Computed values

CsCl-type CuZr (+1.6% strain along the [110] axis, no transverse cell relaxation) was studied in DFT-PBE (remark: doubtful), where its net magnetic moment μ equals 0.19 Bohr magnetons per atom.